crystal	space group	case	functional	remark	result	expt.
Al2GaInN4	No. 156	zinc substitutional on gallium, site fraction 1/4	PBEsol	doubtful	net spin moment of the cell 0.123 μB; largest spin moment on one atom 0.022 μB	-
TiSi	Cmmm	(010) surface, 8.4 Å film	PBE	-	density of states within about 0.2 eV of the Fermi level 0.898 states/eV per atom	-
Pb2SO	Pmc21	-	PBE	doubtful: it includes the strain energy of another functional's geometry	energy of mixing from PbO and PbS in the Pbcm structure 144.8 meV/atom	-
AlGa3N4	P3m1	S substituting for N (site 4 of 4), 1 in 16	PBE+D3(BJ)	-	theoretical widest gap near the Fermi level 1.845 eV; theoretical gap between filled and empty levels 0.000 eV	Al0.25Ga0.75N (alloy, amorphous): optical gap 4.1 eV (film, from transmission cutoff near 300 nm, UV-visible transmission)
O5VW	No. 6	-	optB88-vdW	-	magnetic moment 0.11 μB per atom	-
MoTe4W	No. 31	two-dimensional structure, 2-layer slab	optB86b-vdW	doubtful	work function 4.58 eV	-
GeO4Sn (010)	No. 65	d_slab = 9.8 Å	PBE+D3(BJ)	doubtful: it includes the strain energy of another functional's geometry	surface energy 1.43 J/m²	-
Al2Li3 (0001)	No. 166	d_slab = 9.4 Å	PBE+D3(BJ)	-	work function 4.17 eV	-
NbSe8Ta2V	No. 2	-	PET-OMat-S (machine-learned potential)	not the ground state	bulk modulus 55 GPa	-
FePd (iron palladium)	No. 166	(11-20) surface plane, d_slab = 8.2 Å	PBE	-	mean distance to the nearest neighbour 2.560 Å; distance between the film's outermost nuclei 6.835 Å; shortest distance between two atoms 2.434 Å	-
K2PtH6 (potassium hexahydridoplatinate)	No. 225	-	MS2	-	theoretical widest gap near the Fermi level 4.495 eV; theoretical gap between filled and empty levels 4.495 eV	-
Fe3Pd (110)	No. 225	d_slab = 4.1 Å	PBEsol	-	theoretical band gap 0.00 eV	-